According to r2SCAN+rVV10//rev-vdW-DF2, the reaction Al(CH2CHCH2)(N(CH3)2)2* → Al(CH2CHCH2)(N(CH3)2)* + N(CH3)2* on Al/Ir-terminated IrAl(110) (remark: this method puts whole depositions too far uphill) has a reaction energy relative to isolated adsorbed species, without coadsorbate interactions of 0.12 eV. At the RPBE//r2SCAN+rVV10 level, the reaction ethanedithiol → HS* + C2H4* + HS* (in which further bonds part too; ethanedithiol = 1,2-ethanedithiol) on clean Cu(111) surface (A = 0.88 nm² per cell) (remark: not checked against measurements; other bonds change too) shows an energy change of reaction from isolated reactants to adsorbed products of -0.36 eV. According to PBE0-D3(BJ) on r2SCAN+rVV10 geometries, the reaction As-Se + H2O → As-OH + H-Se of one molecule with one As-Se bond in amorphous As2Se3 (at one 2.43 Å bond picked as typical, with the attacked As bonded to 3 Se, and the leaving Se to 2 As at an angle of 98° to the bond) (remark: the same calculation in r2SCAN+rVV10 missed its lab check on reaction energies; a learned potential made the glass) has a reaction energy relative to the gas-phase molecule and the pristine glass (negative = exothermic) of 0.76 eV. According to ωB97M-V//r2SCAN+rVV10, the reaction O-H* + MoO2Br2 → O-MoO2Br* + HBr on model native oxide of W: a-WO₃, 4.1 OH nm⁻² (A = 1.46 nm² per cell) (remark: not checked against measurements; one patch of a glass that a learned potential made) has an energy change of reaction from isolated reactants to adsorbed products of -0.34 eV, an overall reaction energy, separated reactants to separated products of -0.10 eV and a by-product desorption energy of 0.23 eV. According to optB88-vdW//rev-vdW-DF2, the reaction SiHI2* → SiI2* + H* on Si-terminated Mo3Si(110) (remark: not checked against measurements) has a reaction energy relative to isolated adsorbed species, without coadsorbate interactions of 0.28 eV. According to RPBE//rev-vdW-DF2, dissociation of adsorbed SiClCH₃ into SiCH₃* and Cl* on Si-terminated CoSi₂(111) (remark: not checked against measurements) has a reaction energy relative to isolated adsorbed species, without coadsorbate interactions of -0.05 eV. According to RPBE//rev-vdW-DF2, the reaction Rh(CH₂CHCH₂)₂* + O* → Rh(CH₂CHCH₂)* + CH₂CH(CH₂)O* on the Rh(211) surface (remark: this method puts whole depositions too far uphill) has a reaction energy relative to isolated adsorbed species, without coadsorbate interactions of 0.89 eV. According to rev-vdW-DF2, dissociation of adsorbed SiFI₃ into SiFI₂* and I* on Si-terminated NbSi₂(101̄2) (remark: not checked against measurements) has a reaction energy relative to isolated adsorbed species, without coadsorbate interactions of -1.64 eV. According to HSE06-D3(BJ)//r2SCAN+rVV10, the etch step CH3F(g) → CH3 (on 1 Si) + F (on 1 Si) (CH3F breaking its C-F bond) on bare 4H-SiC(11-20) (surface area of 1.07 nm² per cell) (remark: not checked against measurements; its electronic state is in doubt) has a product energy with respect to the separated reactants of -3.05 eV. At the r2SCAN+rVV10 level, the reaction SiH3Me → SiH2Me* + H* (opening one of the surface's Si-Ge bonds; SiH3Me = methylsilane) on H/Si₀.₅Ge₀.₅(100)-(2×1) (two H per dimer, one on each atom) (A = 1.22 nm² per cell) (remark: not checked against measurements; one random arrangement of the alloy) shows an energy change of reaction from isolated reactants to adsorbed products of -0.30 eV. According to RPBE//rev-vdW-DF2, RuOF* → RuF* + O* on Ru(0001) precovered with 3.9 O/nm² (in-plane cell area 1.02 nm²) (remark: this method puts whole depositions too far uphill) has a reaction energy relative to isolated adsorbed species, without coadsorbate interactions of -0.23 eV. At the RPBE//rev-vdW-DF2 level, the reaction W(Cp)* → W(cyclo[CCHCHCHCH])* + H* on W(110) (remark: this method puts whole depositions too far uphill) shows a reaction energy relative to isolated adsorbed species, without coadsorbate interactions of 0.32 eV. At the r2SCAN+rVV10//rev-vdW-DF2 level, the splitting of CH₃NCH* into CH₃N* and CH* on the RuAl(100) surface with aluminum as the outermost layer (remark: not checked against measurements) shows a reaction energy relative to isolated adsorbed species, without coadsorbate interactions of 0.66 eV. According to RPBE//r2SCAN+rVV10, the etch step (*Si)2SiF2 + HF(g) + HF(g) → (*Si)SiF3 + *SiH + HF(g) (HF breaking the Si-Si back bond, with a second HF as the proton's relay; once the site has reacted with 1 HF) on Si(100)-(2×1) passivated with one H per dimer atom (two per dimer) (surface area of 1.18 nm² per cell) (remark: not checked against measurements; other bonds change too) has an overall reaction energy, separated reactants to separated products of -0.73 eV, an energy change from the separated reactants to the products as adsorbed, desorption not included of -0.74 eV and an E_des of the gaseous product of 0.00 eV. At the ωB97M-V//r2SCAN+rVV10 level, the reaction O-Hf(C5H5)(NMe2)2* → O-Hf(C5H5)(NMeCH2)* + HNMe2 (hydrogen transfer between ligands; following O-H* + HfCp(NMe2)3 → O-Hf(C5H5)(NMe2)2* + HNMe2; the grafted Hf is bonded to one O of the surface) on hydroxylated α-cristobalite SiO₂(101) with 4.9 single silanols per nm² (A = 1.63 nm² per surface cell) (remark: not checked against measurements) shows a ΔE_rxn (separated products, best site found) of 1.85 eV and a reaction energy to the adsorbed products, before desorption of 0.73 eV. At the rev-vdW-DF2 level, the dissociation of adsorbed SiH₂I₂ into adsorbed SiHI₂ and H on Ni/Si-terminated NiSi(111) at a preadsorbed Si coverage of 2.6 nm⁻² (in-plane cell area 1.16 nm²) (remark: not checked against measurements) shows a reaction energy relative to isolated adsorbed species, without coadsorbate interactions of -0.73 eV.